Simulation summary

Q: What does r²SCAN+D3 give for sodamide (C2)?
A: The net spin moment is 0.00 μB/atom.

Task: estimate the r2SCAN result for rock-salt tin arsenide.
Answer: r2SCAN resistivity of a square wire of width 8 nm at 300 K 15.9 micro-ohm cm

Task: estimate the r2SCAN result for AuTl2As (Cmcm).
Answer: cell volume per atom 27.8 A^3/atom

Q: What does r2SCAN give for Na2FeInO4 (Pmm2)?
A: The maximum on-site magnetic moment is 3.63 Bohr magnetons, the saturation magnetic polarisation Js is 0.00 T and the FM stabilisation energy against the most favourable competing order is -173 meV per magnetic atom.